Simulation summary

crystal & case & method & remark & result \\
\hline
BH(ads) → B(ads) + H(ads) on Mo(110) with 23.2 B atoms per nm² preadsorbed & 1.12 nm² cell & RPBE//rev-vdW-DF2 & not checked against measurements & reaction energy relative to isolated adsorbed species, without coadsorbate interactions -0.41 eV \\
Ru (0001), bare & reaction [C2H3O2]* + Ru(tmm)(CO)3 → [C2H3O2]Ru(tmm)(CO)2* + CO (Ru(tmm)(CO)3 = tricarbonyl(trimethylenemethane)ruthenium) at a full inhibitor layer of acetic acid (bound by AcOH → C2H3O2* + ½ H2; 7.6 per nm²), less one molecule per cell,, 1.57 nm² cell & rev-vdW-DF2//r2SCAN+rVV10 & not checked against measurements & energy of the adsorbed products relative to the separated reactants 1.51 eV; E(separated products) − E(separated reactants) 1.57 eV \\
the reaction CH2CH* → C2H2* + H* on W(110) & - & optB88-vdW//rev-vdW-DF2 & not checked against measurements & reaction energy relative to isolated adsorbed species, without coadsorbate interactions -1.26 eV \\
hydrogen-passivated Si$_{0.5}$Ge$_{0.5}$(100)-(2×1) surface with a single H on every dimer atom & reaction Si-H* + PH3 → Si-PH2* + H2, 1.22 nm² cell & ωB97M-V//r2SCAN+rVV10 & not checked against measurements; one random arrangement of the alloy & energy of the adsorbed products relative to the separated reactants -0.26 eV; E(separated products) − E(separated reactants) -0.21 eV; ΔE$_{des}$ (gaseous product) 0.05 eV \\
amorphous ZrO$_2$ network & reaction Zr-O + H2 → Zr-H + H-O of one molecule with one Zr-O bond, at one 2.12 Å bond picked as typical, with the attacked Zr bonded to 7 O, and the leaving O to 3 Zr at angles of 107° and 108° to the bond & r2SCAN+rVV10 & this method missed its lab check on reaction energies; a learned potential made the glass; other bonds change too; the search is unsure in glasses with a metal; the attacked bond doesn't fully break & product-state energy with the free molecule plus empty glass as the zero of energy (negative = more stable) 1.55 eV \\
mono-H-terminated Si(100)-(2×1) (one H bonded to each dimer atom) & etch step (*Si)SiF3 → *SiF + SiF2(g) (SiF2 leaving; once the site has reacted with 2 HF), 1.18 nm² cell & ωB97M-V//r2SCAN+rVV10 & not checked against measurements & reaction energy with the products still adsorbed 1.54 eV \\
*NHN → *N$_2$ + *H over Ir(111) & - & RPBE//rev-vdW-DF2 & not checked against measurements & reaction energy relative to isolated adsorbed species, without coadsorbate interactions -1.17 eV \\
AlHBr_ad → AlH_ad + Br_ad on Al-terminated γ-TiAl (110) & - & rev-vdW-DF2 & this method puts whole depositions too far uphill & reaction energy relative to isolated adsorbed species, without coadsorbate interactions 0.12 eV \\
the reaction CH3CH2C(C)(O)CHCHC* → CH3CH2C(O)CHCHC* + C* on Rh(211) & - & optB88-vdW//rev-vdW-DF2 & not checked against measurements & reaction energy relative to isolated adsorbed species, without coadsorbate interactions -0.46 eV \\
amorphous Al2O3 with 7.2 OH per nm² & reaction Si3H8 → SiH(SiH3)2* + H*, 1.11 nm² cell & optB88-vdW//r2SCAN+rVV10 & not checked against measurements; a product has no bond to the surface, and might desorb; one patch of a glass that a learned potential made; the slab has a lower form & energy change from isolated reactants to adsorbed products, surface annealed -0.35 eV \\
SiI$_4$(a) → SiI$_3$(a) + I(a) on the Si-terminated (111) face of TiSi$_2$, Strukturbericht C54 & - & rev-vdW-DF2 & not checked against measurements & reaction energy relative to isolated adsorbed species, without coadsorbate interactions -1.30 eV \\
a-SiO$_2$ slab with 4.1 surface OH per nm² & reaction O-H* + Hf(MeCp)2Me(OMe) → O-Hf(MeCp)2Me* + MeOH (Hf(MeCp)2Me(OMe) = methoxo(methyl)bis(methylcyclopentadienyl)hafnium) at a full inhibitor layer of (dimethylamino)trimethylsilane (bound by SiMe3(NMe2) + H* → SiC3H9* + C2H7N; 2.8 per nm²), 1.45 nm² cell & ωB97M-V//r2SCAN+rVV10 & not checked against measurements; one patch of a glass that a learned potential made; the slab has a lower form & E(separated products) − E(separated reactants) 1.21 eV \\
Co (0001), bare & reaction Mo(NMe2)4 → C8H23MoN4* + H* (by C-H scission; Mo(NMe2)4 = tetrakis(dimethylamido)molybdenum), 0.84 nm² cell & RPBE//r2SCAN+rVV10 & not checked against measurements & energy change from isolated reactants to adsorbed products, surface annealed 0.49 eV \\
surface reaction SiHOCH(CH$_2$N(CH$_3$)$_2$)(CH$_3$)(ads) → dmap(ads) + SiH(ads) on Cu(111) & dmap: 1-dimethylamino-2-propoxide & optB88-vdW//rev-vdW-DF2 & not checked against measurements & reaction energy relative to isolated adsorbed species, without coadsorbate interactions 0.75 eV \\
surface reaction H$_2$O_ads → OH_ads + H_ads on TiN(100), N/Ti termination & - & rev-vdW-DF2 & not checked against measurements & reaction energy relative to isolated adsorbed species, without coadsorbate interactions -0.07 eV \\